{"formula": "YCoI", "sg": "P-3m1", "xc": "r²SCAN+rVV10", "remark": "the magnetic order is undecided", "net magnetization [Bohr magnetons per atom]": 0.4}
{"formula": "LaSCl", "sg": "P2_1/c", "xc": "r²SCAN", "bulk modulus B_0 [GPa]": 51}
{"formula": "N-phase NaNbO3", "observed": "NaNbO3 (Pbcm): band gap 3.4 eV (approximate typical value)", "xc": "DD-r²SCANH with spin-orbit coupling", "computed bandgap [eV]": 5.1}
{"formula": "K2HfS3", "sg": "Pnma", "xc": "r²SCAN", "computed bandgap [eV]": 2.4}